{"compound": "gaseous Ti(MeCp)Br3⁻", "system": "doublet, anion of: tribromo(methylcyclopentadienyl)titanium", "method": "ωB97X-D3(BJ)", "smallest Br-Ti-MeCp angle [degrees]": 113, "largest Br-Ti-MeCp angle [degrees]": 119}